Task: estimate the rSCAN result for the (11-20) facet of NaYS2 [R-3m, rhombohedral] (7.9 Å film).
Answer: electron affinity 2.45 eV

Task: estimate the HSEsol result for the (11-20) facet of Al2AsSb [P3m1, trigonal] (8.4 Å film).
Answer: electron affinity 3.68 eV

Task: estimate the PBEsol result for the (0001) facet of corundum-type In2O3 [R-3c, rhombohedral] (7.3 Å film).
Answer: electron affinity 5.17 eV
Experiment gives In2O3 (Ia-3) an electron affinity of 4.5 eV.

Task: estimate the PBEsol result for the (100) surface of Ga5P2As3 [Imm2] (5.9 Å film).
Answer: electron affinity 4.96 eV

Q: What does LDA give for an isolated sheet of SrBiTe2F (remark: doubtful: the k-mesh, or the interpolation on it, may be too coarse)?
A: The electron affinity is 4.62 eV.

Q: What does HSE06 give for the (11-20) surface of MgCdTe2 [R3m] (9.3 Å film)?
A: The electron affinity is 3.47 eV.

Q: What does r2SCAN give for the (010) facet of ScIn2AlN4 [Cm, monoclinic] (8.5 Å film)?
A: The electron affinity is 3.48 eV.

Q: What does PBE give for the (110) surface of Pb2SeS [P4/mmm] (12.2 Å film)?
A: The electron affinity is 3.33 eV.